Simulation summary

formula  space group  system  theory  result
Rb2Hg7  No. 164  Ba dopant on a Rb site, doped with 25% barium  DFT (PBEsol)  a-axis lattice constant 6.840 angstrom; cell length c 6.394 angstrom; mean dopant-site bond length (CN = 18) 3.824 angstrom; atomic volume change ΔΩ/Ω_0 -1.362 %
Co4SiGe  No. 26  Fe dopant on a Co site (next to 8 Co, 3 Ge and 2 Si), doped with 6.25% iron  DFT (PBEsol)  a-axis lattice constant 3.717 angstrom; cell length b 7.071 angstrom; cell length c 4.887 angstrom; mean dopant-site bond length (CN = 13) 2.524 angstrom; atomic volume change ΔΩ/Ω_0 0.336 %
K4ZnCSe  R3m  -  DFT (PBE)  a-axis lattice constant 5.535 angstrom; cell length c 25.39 angstrom; mass per unit volume 2.312 g/cm^3; mean nearest-neighbour distance 2.700 angstrom; min. internuclear distance 1.847 angstrom
IrPt2PdSi4  No. 6  +2% biaxial strain in the (001) plane, indexed on the ordered cell  DFT (PBE)  a-axis lattice constant 5.670 angstrom; cell length b 3.651 angstrom; cell length c 5.938 angstrom